First-principles data

## monoclinic Ag₂Sc₂GeO₆ (No. 12)
r²SCAN results
vib. free energy (50 K): 63 meV per atom
vib. free energy (100 K): 61 meV per atom
vib. free energy (200 K): 50 meV per atom
vib. free energy (298 K): 32 meV per atom
vib. free energy (600 K): -61 meV per atom
vib. free energy (1000 K): -239 meV per atom

## rhombohedral Ba₆SrZr(BO₃)₆ (No. 148)
r²SCAN results
relative change in cell parameter a (%) for a relative volume change of 1%: 0.42
percent change in lattice parameter c per 1% change in volume: 0.16

## monoclinic MnSbSe₄ (No. 10), at a temperature of 300 K
r2SCAN+rVV10 results
remark: metallic, and in good metals electrons carry most of the heat; the lattice part leaves out scattering by electrons, so may be too high
lattice thermal conductivity (k_L): 6.3 W m⁻¹ K⁻¹
isotope-pure lattice thermal conductivity (LTC): 6.5 W m⁻¹ K⁻¹
phonon thermal conductivity κ_ph in grains of size 100 nm: 4.3 W m⁻¹ K⁻¹
phonon thermal diffusivity D_ph: 3.8 mm²/s
C_V: 1.67 MJ/(m³ K)
heat-capacity-weighted anharmonic phonon linewidth as a percentage of frequency: 1.2

## trigonal Bi₄GeTe₆S (No. 164), electron transport
r2SCAN + spin-orbit coupling results
remark: The undoped crystal's own electrons and holes change the coefficient by 10 μV/K or more up to 10¹⁹ per cm³ at 300 K, up to 10¹⁹ at 600 K and up to 10²⁰ at 900 K, and the second set's often at heavier doping and lower temperature too. Those values hang on the gap, and on giving electrons and holes the same relaxation time. r2SCAN usually makes a gap too narrow. HSE06 gives these bands a gap of 0.07 eV
Seebeck coefficient at 300 K and a carrier concentration of 1e+18 cm⁻³: -46 μV K⁻¹
Seebeck coefficient at 300 K and a carrier concentration of 1e+19 cm⁻³: -134 μV K⁻¹
Seebeck coefficient at 300 K and a carrier concentration of 1e+20 cm⁻³: -47 μV K⁻¹